cubic GaAl<sub>3</sub>P<sub>4</sub> (space group P-43m, no. 215), Hf substitutional on Al (Hf<sub>Al</sub>), alloy with ordered site occupancies | DD-RSH-CAM (remark: spin-orbit coupling matters here, and is left out; less sure for a partly filled d or f shell; this method missed its lab check) | charge-state transition level (0/+1) referenced to the VBM 1.95 eV | charge-state transition level (0/+1) under the CBM 0.51 eV
diamond-cubic Ge (space group Fd-3m), Bi on Ge's site next to C on Ge's site, net spin 0 μB at charge +1 and 1 μB at charge 0 | HISS (remark: from an extrapolated curve; such barriers missed their lab check, and real ones can be far lower) | classical electron-capture energy barrier from the crossing of the configuration-coordinate curves, initial charge +1 0.06 eV | nonradiative electron capture barrier in the Marcus approximation, charge state +1 before capture 0.00 eV | classical activation energy for hole capture at charge 0, from the CC diagram 0.00 eV | E<sub>b</sub> (Marcus), hole capture, q = 0 0.02 eV
Ir (space group Fm-3m), cleavage through a sheet of Ga on Ir sites in the (111) plane, 3.91 Ga per nm² or 1 per 4 primitive cells of the plane, neutral cell, cut between atomic planes 2.22 Å apart | r2SCAN (remark: not checked against measurements) | ideal work of separation to form two relaxed surfaces 4.70 J m⁻²
β-gallia (space group C2/m, no. 12), Pd substitutional on Ga (Pd<sub>Ga</sub>), q = +1 defects on Ga(oct) sites at 1E20/cm³, excl. free-carrier scattering | HSE06 (partly with r2SCAN force constants) + T-matrix and Boltzmann transport (remark: the same calculation in r2SCAN missed its lab check on dopants that give free carriers; the defect's scattering is probably a little low) | avg. phonon-defect relaxation rate 1/τ<sub>def</sub> (f = 1.5 THz) 0.64 ns⁻¹ | avg. phonon-defect relaxation rate 1/τ<sub>def</sub> (f = 2 THz) 2.6 ns⁻¹ | avg. phonon-defect relaxation rate 1/τ<sub>def</sub> (f = 3 THz) 10 ns⁻¹ | avg. phonon-defect relaxation rate 1/τ<sub>def</sub> (f = 4 THz) 35 ns⁻¹ | avg. phonon-defect relaxation rate 1/τ<sub>def</sub> (f = 6 THz) 35 ns⁻¹
O_i in a-Ga-Zn-O (Ga:Zn = 1:2), at a site where it rests at charge 0 as a peroxide ion, with O bonded to Zn at 1.97 Å, Ga at 2.21 Å, Zn at 2.24 Å, and O bonded to Zn at 1.93 Å, Zn at 2.00 Å | r2SCAN (remark: a learned potential made the glass; not checked against measurements, and a related check on crystals missed; the RPA puts such levels lower in energy; one site in one model; includes a lasting rearrangement of the glass) | charge-state transition level (-2/0) under the CBM 1.29 eV
Ga–O bond cleavage in the gallium silicate cluster model Ga(OH)<sub>2</sub>(H<sub>2</sub>O)–OSi(OH)<sub>3</sub> by HF with H<sub>3</sub>O⁺ in aqueous solution, with 3 extra waters treated explicitly, 1 mol L⁻¹ preassembled etchant, metal first coordinates the incoming group | B3LYP-D4/C-PCM (remark: this method missed its lab check; the metal has fewer neighbors than in many solids, so may react far more easily than its film; the metal may hold too few waters; ωB97M-V's barriers on metals are below measured ones; forms with a further bridge, which can be much lower, were left out) | free energy rise between the two structures that determine the ωB97M-V barrier (25 °C) 41.7 kJ/mol
gas-phase dissociative ionization e⁻ + SiCl2(NHtBu) → SiCl(NHtBu) + Cl⁺ + 2 e⁻ | CCSD(T)//ωB97X-D3(BJ) (remark: not checked against measurements) | thermochemical threshold at 0 K 15.52 eV
SiH<sub>3</sub>Cl adsorbed on silicon-terminated Mo<sub>3</sub>Si(110) after deposition of 8.9 at./nm² of silicon, periodic surface cell of 1.35 square nanometres | RPBE//rev-vdW-DF2 (remark: the same calculation in rev-vdW-DF2 missed its lab check on clean surfaces; it binds differently on the clean surface) | weakening of adsorption relative to the clean surface (positive if weaker) 1.07 eV
single-layer SnS-type SnGeTe<sub>2</sub> with upper Ge/Te and lower Sn/Te atoms, polarization flipped uniformly across the cell, lattice held fixed, s = path length covering all atoms | r2SCAN+rVV10 (remark: not checked against measurements) | armchair component of the metal polar displacement at path length s = 0.08 Å 0.30 Å | armchair component of the metal polar displacement at path length s = 0.18 Å 0.25 Å | armchair component of the metal polar displacement at path length s = 0.27 Å 0.18 Å | armchair component of the metal polar displacement at path length s = 0.38 Å 0.09 Å | armchair component of the metal polar displacement at path length s = 0.48 Å 0.00 Å
two-step (AB) thermal ALD of Mo on single-crystal Mo(111), A = MoF<sub>6</sub>, B = HCOOH, doses: 10 Pa for 2 s then 100 Pa for 10 s, with 5 s purges | a mean-field microkinetic model on r2SCAN+rVV10//rev-vdW-DF2 (worse than guessing on published processes) (remark: this model missed its lab check; saturation is unsure, as dense layers rebuild the surface; no growth of Mo, with solid MoF3 favoured; that may be false, as this functional puts deposition too far uphill) | net growth per cycle (GPC) of Mo at 200 °C 0.00 atoms/nm² | net growth per cycle (GPC) of Mo at 300 °C 0.00 atoms/nm²
As-substituted Si<sub>3</sub>Ge (P-4m2, 1.04% of Si atoms replaced, dopant density 3.8×10²⁰ cm⁻³), chemically ordered alloy, neutral supercell dopants, site coordinated by 2 Si + 2 Ge, host r2SCAN lattice constants, mm2 site symmetry, SOC neglected | LAK on r2SCAN geometries (remark: the same calculation in HSE06 missed its lab check; another form is close in energy, and other methods may prefer it) | calculated change in the gap between the host-like VBM and CBM on doping -0.006 eV
c-boron nitride, vacancy–Be defect pair (V<sub>N</sub>–Be<sub>B</sub>), charge +1, spin 1/2, about C3v symmetry, nucleus: B with 4 N at 1.52 to 1.59 Å, 2.58 Å from the atom with the most spin, mean of 6 alike | HSE06 | boron-11 quadrupole coupling constant (QCC) 0.54 MHz | asymmetry parameter η 0.88 | atomic spin population (Voronoi partitioning) 0.002 electrons | local p-channel spin population (PAW-sphere projection) 0.001 electrons
elementary reaction cyclo[C(CH<sub>3</sub>)(SiI<sub>3</sub>)CHCHCHCH]_ads → cyclo[C(CH<sub>3</sub>)(SiI<sub>2</sub>)CHCHCHCH]_ads + I_ads over Si-terminated ZrSi<sub>2</sub>(021) (axis setting c < a < b) | r2SCAN+rVV10//rev-vdW-DF2 (remark: the same calculation in rev-vdW-DF2 missed its lab check) | activation barrier relative to the adsorbed reactant 0.41 eV | transition-state energy referenced to the vapor-phase reactant -1.00 eV
Si(111) slab with every first-layer Si singly terminated by Cl, surface Si atom (bonded to 2 Cl, and to 2 F of the adsorbate; 2.4 Å above the adsorbate-free surface's top heavy atom) beside reacted ClF3 (split into Cl (on Si), 2 × F (on Si) and Cl2FSi (with Cl2Si from the slab, with no bond to the surface)), surface concentration Γ = 0.87 nm⁻² | PBEsol ΔSCF on r2SCAN+rVV10 geometries (remark: other products may be lower) | E<sub>B</sub>(Si 2p3/2) (adsorbate-free surface E<sub>vac</sub> = 0, calibrated to one experimental line) 109.52 eV | Si 2p3/2 binding energy shift relative to the substrate peak 4.38 eV
hydroxylated anatase TiO2(001), with 4.7 terminal OH per nm², F atom (bonded to Mo; F-Mo 1.84 Å; one of 2 alike) of intact adsorbed MoF6, coverage 0.78 per nm² | r2SCAN ΔSCF on r2SCAN+rVV10 geometries (remark: its lab check passed, but had no case like this; the real surface's full reconstruction is left out; at best metastable, as a reacted form is lower; less sure, as electrons probably drifted into a level that the hole pulls down) | E<sub>B</sub>(F 1s) (adsorbate-free surface E<sub>vac</sub> = 0, calibrated to one experimental line) 690.47 eV
reaction Ni(CH2CHCH2)(Cp)* → Ni(cyclo[CCHCHCHCH])(CH2CHCH2)* + H* on Al/Ni-terminated NiAl(110) precovered with 12.8 Al per nm², periodic surface cell of 0.94 square nanometres | harmonic transition-state theory on rev-vdW-DF2 (remark: this method missed its lab check on clean surfaces' barriers; the surface itself rearranges; an adsorbate's ring lies on the surface, and has nearly left its metal; an adsorbed state may be short-lived; a lower path, on which other bonds change too, may exist) | log10(k<sub>rev</sub>/s⁻¹) at 300 °C, per site at unit coverages -5.9